{"compound": "C in place of N in the a-HfO2 stack between TiN(001) electrodes", "system": "at interface 1, in the electrode monolayer next to the oxide, with 5 Ti–defect bonds, 8.6×10¹³ cm⁻²", "method": "LAK", "remark": "one site in one model; only its sign was checked against measurements", "electron Schottky barrier shift (positive if the effective work function rises) [eV]": 0.04}
{"compound": "monoclinic HfO2(-111), initially bare, with O replaced by S at 6.9 per nm²", "system": "recoil ejection of Hf from the surface, T = 0 K, cell area A = 1.31 nm², outward recoil ⊥ surface, Hf bound to 5 substrate S atoms, height −1.21 Å relative to the topmost atom", "method": "PBEsol on r²SCAN geometries", "remark": "not checked against measurements", "energy to remove a neutral Hf atom to infinity without relaxation [eV]": 16.93}
{"compound": "w-AlN", "system": "Li_{Al}–Ga_{Al} center, charge +1, spin 3/2, about Cs symmetry, nucleus: Al with 4 N at 1.87 to 1.90 Å, 1.9 Å from the atom with the most spin, mean of 2 alike", "method": "r²SCAN on HSE06 geometries", "remark": "the isotropic part lacks core polarization", "²⁷Al isotropic hyperfine coupling constant [MHz]": -8.80, "²⁷Al anisotropic hyperfine constant b (A∥ = a + 2b) [MHz]": 0.34}
{"compound": "amorphous ZrO2/amorphous Al2O3 heterostructure", "system": "O atom (bonded to 1 H at 1.01 Å, 1 Al at 1.82 Å and 1 Zr at 2.41 Å; bonded to the added H; 1.0 Å into the amorphous Al2O3 from the interface) at interstitial H (charge +1; 1.8 Å into the amorphous Al2O3 from the interface) in a stack", "method": "PBEsol ΔSCF on HSE06 geometries", "remark": "atoms' shifts narrowly missed their lab check; one small model of the interface; includes this model's interface dipole", "O 1s CLS vs. mean BE inside defect-free a-ZrO2 [eV]": 2.05, "initial-state part of ΔE_B(O 1s) w.r.t. the mean E_B of interior sites in amorphous ZrO2 with the defect absent [eV]": 1.04, "final-state contribution to the O 1s core-level shift relative to the mean line inside defect-free amorphous ZrO2 [eV]": 1.01}
{"compound": "Be-Si co-doped wurtzite AlN with 25% Be and 25% Si on the cation sites", "system": "fully relaxed, one Al24Be12Si12N48 SQS, uniform switching through the layered hexagonal (P6_3/mmc) structure", "method": "r²SCAN+rVV10", "remark": "not checked against measurements", "polarization switching barrier [meV per formula unit]": 365.9, "energy of the polarization-reversed state with respect to the starting state, for a fixed dopant arrangement [meV per formula unit]": 1.9, "P_s along c (ΔP/2) [μC cm⁻²]": 147.1}
{"compound": "SiI3OC(CH3)(CHC(CH3)(O))* → SiI2OC(CH3)(CHC(CH3)(O))* + I* on Co/Si-terminated CoSi2(110)", "method": "optB88-vdW//rev-vdW-DF2", "remark": "the same calculation in rev-vdW-DF2 missed its lab check; the saddle has no imaginary mode on a rigid slab", "transition-state energy referenced to the vapor-phase reactant [eV]": -2.01}
{"compound": "α-cristobalite SiO2(101) with 4.9 single silanols per nm²", "system": "band of the torsion of OH bonded to Mo (mixed with the bend of OH bonded to Mo; the higher in wavenumber of 2 such; one mode per cell) at the reacting site after the step O-MoCl3(OH)* + H2O → O-MoCl2(OH)2* + HCl (earlier: MoCl5 binds at O-H and loses Cl as HCl, then H2O replaces the grafted group's Cl with OH, releasing HCl), 1.6 nm² cell", "method": "r²SCAN+rVV10", "remark": "not checked against measurements; the product may have lower forms; less sure, as it couples to atoms that were held", "absolute IR intensity A per cell (E-field perpendicular to the surface) [km/mol]": 65}
{"compound": "CH3CH2I* decomposition to CH2CH2I* and H* on the (0001) face of ruthenium carrying 2.5 acetylacetonate groups per square nanometer", "system": "1.59 nm² cell, acac: acetylacetonate", "method": "r²SCAN+rVV10//rev-vdW-DF2", "remark": "the same calculation in rev-vdW-DF2 missed its lab check on clean surfaces' barriers; the barrier may be too high, as the path starts above the reactants' lowest state", "activation energy (E_a) relative to the adsorbed reactant state [eV]": 2.19, "transition-state energy referenced to the vapor-phase reactant [eV]": 0.50}
{"compound": "TaC", "space_group": "Fm-3m", "system": "dissolved Os, rich limits set by the pure elements or spontaneous vacancies, ignoring other compounds", "method": "r2SCAN", "remark": "this method missed its lab check", "equilibrium activation energy Q for diffusion via Ta vacancies in the Ta-rich limit, measured from its lowest-energy site [eV]": 7.00, "equilibrium activation energy for diffusion by the C vacancy mechanism, relative to its most stable site (Ta-rich limit) [eV]": 5.70, "equilibrium activation energy for diffusion by the Ta vacancy mechanism, relative to its most stable site (C-rich limit) [eV]": 6.37, "equilibrium activation energy Q for diffusion via C vacancies in the C-rich limit, measured from its lowest-energy site [eV]": 7.59}
{"compound": "CH3CHCH2 adsorbed on Pt(111)", "method": "r²SCAN+rVV10//rev-vdW-DF2", "remark": "the same calculation in rev-vdW-DF2 missed its lab check", "adsorption energy (negative values indicate binding) [eV]": -1.80, "reaction energy of formation from gaseous CH4 and gaseous H2 [eV]": 1.37}
{"compound": "baddeleyite (ZrO2)", "system": "Se_{O} center, charge +1, spin 1/2, on the O site with 3 Zr at a mean 2.09 Å, about C1 symmetry, nucleus: O with 4 Zr at 2.18 to 2.28 Å, 2.85 Å from the atom with the most spin", "method": "DD-PBE0 on HSE06 geometries", "remark": "this charge is never the stable one", "a_iso(¹⁷O) [MHz]": -23.9, "¹⁷O dipolar hyperfine coupling T (A∥ = a_iso + 2T) [MHz]": -8.86, "¹⁷O quadrupole coupling constant [MHz]": -0.65, "Voronoi spin population of the atom [electrons]": 0.062}
{"compound": "the aqueous cleavage of the Si-N bond of SiF2-NH in the ring SiF2NH(SiH2NH) (a cluster model of silicon nitride) by water", "system": "3 further explicit waters, in pure water, associative path", "method": "PBE0-D3(BJ)/SMD//B3LYP-D4", "remark": "this method missed its lab check", "ΔG_RC relative to isolated reactants (T = 25 °C) [kJ/mol]": 22.1, "free energy of the Si–O bond-forming transition state TS1 relative to the isolated reactants at 25 °C [kJ/mol]": 29.0, "Gibbs free energy of the first intermediate (adduct) relative to the separated reactants at 25 °C [kJ/mol]": 18.8, "free energy at 25 °C of the second activated complex (3 hydrogen transfers) relative to the sum of the individual reactant free energies [kJ/mol]": 18.5, "Gibbs free energy change from the separated reactants to the second intermediate, an adduct, at 25 °C [kJ/mol]": -70.6, "G(TS3, Si-N breaking) − ΣG(isolated reactants) at 25 °C [kJ/mol]": -68.6}
{"compound": "zinc-blende SiGe", "space_group": "F-43m", "system": "Ga on Si's site next to interstitial H, an ordered alloy, charge -1, spin 1/2, about Cs symmetry, nucleus: Ge with 4 Si at 2.39 to 2.40 Å, 5.81 Å from the atom with the most spin", "method": "HSE06", "remark": "this charge is never the stable one; probably depends on the cell's size", "Voronoi spin population of the atom [electrons]": 0.010, "s contribution to the site's PAW-sphere spin magnetisation [electrons]": 0.005, "PAW-sphere p spin population of the atom [electrons]": 0.002}
{"compound": "second transition state in the aqueous cleavage of the Si-Si bond of Si(NH2)3-SiH3 (a cluster model of silicon-rich nitride) by water", "system": "3 further explicit waters, in pure water, associative path; at this point: Si-Si breaks", "method": "B3LYP-D4/C-PCM", "d(Si–Si) for the bond to the leaving group [Å]": 3.332, "imaginary frequency (absolute value) [cm^-1]": 145}
{"compound": "ScCp2Cl adsorbed on Al/Sc-terminated Al3Sc(111) precovered with 10.3 Sc per nm²", "system": "2.03 nm² of surface per periodic cell", "method": "rev-vdW-DF2", "remark": "the program warned about an electronic state; an adsorbed state may be short-lived; it may split as it lands", "Bader net charge Q_ads [e]": -2.43, "adsorption-induced work function shift Δφ [eV]": -0.30, "ω_max of the adsorbate (harmonic) [cm^-1]": 3141}
{"compound": "initially bare Si(111), with adatoms and rest atoms (2×2), after adsorbing 15.6 F per nm²", "system": "1.53 nm² cell", "method": "r²SCAN+rVV10", "remark": "a rebuilt layer, which a real surface needn't reach", "mean Bader charge of lifted surface Si bonded to 3 F from the added atoms, before modification [e]": 0.28, "mean interatomic distance r(Si–Si) in the intact back bonds before the surface is modified, for a lifted surface Si that goes on to bind 3 added F [Å]": 2.403, "avg. d(Si–Si) of intact backbonds after modification (lifted surface Si bound to 3 added F) [Å]": 2.309}